Simulation summary

## amorphous InGaZnO4 (cooled at 3 K/ps), O atom (neighbours Ga at 1.82 Å (which has 3 O), Ga at 1.89 Å (4 O), Zn at 2.18 Å (4 O); 2.22 Å from the defect) at an O vacancy holding one H (charge 0; as H on metal; the missing O was bonded to 1 In, 1 Ga and 1 Zn; nearest metals Zn at 1.7 Å, In at 2.0 Å, Ga at 2.4 Å, Ga at 3.4 Å and Ga at 3.6 Å)
LAK on r2SCAN geometries results
remark: not checked against measurements; a learned potential made the glass; this form is never the stable one in HSE06
one-third of the trace of the ¹⁷O hyperfine tensor: -38.4 MHz
principal value of A(¹⁷O) with the smallest magnitude: -22.9 MHz
¹⁷O hyperfine tensor eigenvalue of second-largest magnitude: -23.4 MHz
largest-magnitude ¹⁷O A-tensor principal component: -68.9 MHz